Computed values

LAK on r²SCAN geometries gives a Zn atom (bonded to 4 O; 3.38 Å from the defect) (the lower in coupling of 2 such) at an O vacancy holding one H (charge +1; as H on metal; the missing O was bonded to 1 Ga and 2 Zn; nearest metals Ga at 1.8 Å, Zn at 1.9 Å, Zn at 2.4 Å, Zn at 3.3 Å and Zn at 3.4 Å) in amorphous oxide of Ga and Zn in the atomic ratio 1:2 (remark: such values missed their lab check; a learned potential made the glass) a ⁶⁷Zn quadrupole coupling C_Q (eQV_zz/h) of -17.0 MHz. r2SCAN meta-GGA predicts that a Zn atom (bonded to 4 O; 3.80 Å from the defect) (the higher in coupling of 2 such) at an O vacancy holding one H (charge +1; as H on metal; the missing O was bonded to 2 In and 2 Zn; nearest metals Zn at 1.9 Å, In at 2.0 Å, Zn at 2.3 Å, In at 2.4 Å and Zn at 3.3 Å) in amorphous oxide of In and Zn in the atomic ratio 1:2 (remark: such values missed their lab check; a learned potential made the glass) has a ⁶⁷Zn quadrupole coupling C_Q (eQV_zz/h) of 29.6 MHz and an asymmetry parameter of the nuclear quadrupole interaction of 0.36. LAK on r²SCAN geometries predicts that a Zn atom (bonded to 4 O; 3.58 Å from the defect) at an O vacancy (charge 0; the missing O was bonded to 3 Ga; nearest metals Ga at 1.5 Å, Ga at 1.9 Å, Ga at 2.1 Å, Zn at 3.2 Å and Zn at 3.6 Å) in amorphous oxide of Ga and Zn in the atomic ratio 1:1 (remark: such values missed their lab check; a learned potential made the glass; includes a lasting rearrangement of the glass) has a ⁶⁷Zn quadrupole coupling C_Q (eQV_zz/h) of 22.8 MHz. HSE06 on r²SCAN geometries predicts that a Zn atom (bonded to 4 O; 3.83 Å from the defect) at an O vacancy (charge +2; the missing O was bonded to 2 In and 2 Zn; nearest metals In at 2.4 Å, In at 2.5 Å, Zn at 2.5 Å, Zn at 2.9 Å and Zn at 2.9 Å) in amorphous oxide of In and Zn in the atomic ratio 1:3 (remark: such values missed their lab check; a learned potential made the glass) has a ⁶⁷Zn quadrupole coupling C_Q (eQV_zz/h) of 18.9 MHz. LAK on r²SCAN geometries gives a Zn atom (bonded to 4 O at 1.93 to 2.09 Å) in amorphous oxide of In and Zn in the atomic ratio 1:5 (defect-free, melt-quenched sample 6) (remark: such values missed their lab check; a learned potential made the glass) a ⁶⁷Zn quadrupole coupling C_Q (eQV_zz/h) of -17.2 MHz. LAK on r²SCAN geometries gives a Zn atom (bonded to 4 O; 3.90 Å from the defect) at an O vacancy with one H 2.9 Å away (charge -1; as H on metal; the missing O was bonded to 1 Ga and 3 Zn; the metals nearest to the vacant site are Zn at 1.7 Å, Ga at 1.7 Å, Zn at 1.7 Å, Zn at 2.6 Å and Zn at 2.9 Å) in amorphous In-Ga-Zn oxide (In:Ga:Zn = 1:3:6) (remark: such values missed their lab check; a learned potential made the glass; metals trap two of the electrons, and in HSE06 such forms are almost never as stable as charge +1; the sign means little, as η is near 1) a ⁶⁷Zn quadrupole coupling C_Q (eQV_zz/h) of 18.4 MHz. r2SCAN meta-GGA predicts that a Zn atom (bonded to 4 O; 3.11 Å from the defect) at an O vacancy holding one H (charge -1; as H on metal; the missing O was bonded to 4 Zn; nearest metals Zn at 1.6 Å, Zn at 1.8 Å, Zn at 2.1 Å, Zn at 2.3 Å and Zn at 3.1 Å) in amorphous oxide of Ga and Zn in the atomic ratio 1:5 (remark: such values missed their lab check; a learned potential made the glass; it may ionize in a larger cell; metals trap two of the electrons, and in HSE06 such forms are almost never as stable as charge +1) has a ⁶⁷Zn quadrupole coupling C_Q (eQV_zz/h) of 22.7 MHz and an asymmetry parameter of the nuclear quadrupole interaction of 0.62.